Simulation summary

[r²SCAN+rVV10] FrAgHfTe3 in P21/m: formation energy per atom = -0.91 eV/atom
[r²SCAN+U+rVV10] MoOCl3 in P21/c: formation energy per atom = -1.24 eV/atom; vs expt.: MoOCl3 (phase not stated): formation enthalpy = -623.08 kJ/mol
[r2SCAN] TaNb2Al2 in P4/mbm: formation energy per atom = -0.34 eV/atom
[r2SCAN] Ag3CrO6 in Cmc21: formation energy per atom = -0.78 eV/atom
[r²SCAN+U] CrAmO3 in Pnma: formation energy per atom = -2.90 eV/atom
[r2SCAN] CaBi2PuO8 in Cmmm: formation energy per atom = -1.97 eV/atom
[r²SCAN+rVV10] C6H11NO4 in C2: formation energy per atom = -0.51 eV/atom
[r2SCAN] GdFe2B2 in I4/mmm: formation energy per atom = -0.30 eV/atom
[r²SCAN+U] CuNi9O10 in P-1: formation energy per atom = -1.17 eV/atom
[r2SCAN] Ba2Au6ZnSn in C2/m: formation energy per atom = -0.53 eV/atom
[r2SCAN] Na3GaP2 in Ibam: formation energy per atom = -0.54 eV/atom
[r²SCAN+rVV10] Cs4RaCl6 in R-3c: formation energy per atom = -2.45 eV/atom